DFT results

| formula | case | method | remark | oxygen-17 quadrupolar coupling C_Q [MHz] | electric field gradient asymmetry parameter |
|---|---|---|---|---|---|
| amorphous InGaZnO<sub>4</sub> generated with a cooling rate of 270 K/ps | O atom (bonded to 3 In and 1 Ga; 3.22 Å from the defect) at interstitial H (charge +1; as a hydroxyl; nearest metals In at 2.7 Å, Zn at 2.8 Å, In at 2.8 Å, In at 3.1 Å and In at 3.1 Å) | r2SCAN | such values missed their lab check; a learned potential made the glass; includes a lasting rearrangement of the glass | -3.31 | 0.24 |